clean Mo(110), surface Mo atom (bonded to 10 Mo, and to Ge of the adsorbate; 0.1 Å above the adsorbate-free surface's top heavy atom) beside reacted GeH4 (split into GeH (on Mo) and 3 × H (on Mo)), 0.89 nm⁻² coverage by RPBE ΔSCF on r2SCAN+rVV10 geometries (remark: its lab check passed, but had no case like this; other products may be lower) -> BE(Mo 3d5/2) relative to the Fermi edge with single-line experimental calibration 227.74 eV, Mo 3d5/2 BE shift from the substrate signal -0.16 eV